Simulation summary

Formula, Symmetry, Theory, Nearest-neighbour Si–Si distance [Å], Nearest-neighbour Ce–Ce distance [Å], NN Ce–Si separation [Å]
Ce5Si3, I4/mcm, r²SCAN, 2.48, 2.94, 3.03